LAK ΔSCF on r2SCAN geometries gives an O atom (neighbours Ga at 1.98 Å (which has 5 O), Zn at 1.99 Å (4 O), In at 2.08 Å (5 O), In at 2.20 Å (6 O)) in non-crystalline In–Ga–Zn oxide with [In]:[Ga]:[Zn] = 3:1:1 (defect-free, quenched sample 1) (remark: not checked against measurements; a learned potential made the glass) a ΔE_B(O 1s) with respect to the pristine-film O average of -0.15 eV.
HSE06 on r2SCAN geometries gives an O atom (bonded to 1 In and 2 Ga at 1.85 to 2.19 Å) in a-InGaZnO4 (defect-free, quenched sample 3) (remark: such values missed their lab check; a learned potential made the glass) a C_Q (e²qQ/h) of ¹⁷O of 4.27 MHz.
r2SCAN on r2SCAN+rVV10 geometries gives a C atom (bonded to 3 H and N; one of 4 alike) of intact adsorbed Hf(NEtMe)4 on adsorbate-free CoSi2(111) cut to expose an intact Si-Co-Si sandwich layer (coverage 0.91 per nm²) a Bader atomic charge q(C) in the electronic ground state of 0.30 e, a final-state partial charge on C from Bader analysis, including the charge of the core hole of -0.83 e, a screening electrons gained by the adsorbate with the core hole (Bader count, which overstates charge transfer) of 0.53 and a spread of the C 1s initial-state shifts across like atoms (highest minus lowest) of 0.09 eV.
PBEsol on r2SCAN+rVV10 geometries gives an M-phase (P21/c) HfO2 (010) film with 4 layers of metal ions and vacuum on both sides (bare) (remark: not checked against measurements; it may have no barrier to the lower form; only metastable) a specific surface energy (mean of both faces) of 2.1 J/m^2, a ΔE vs. bulk monoclinic (P21/c) of 854.3 meV per cation and an absolute vacuum-level difference between the two surfaces of 0.01 eV.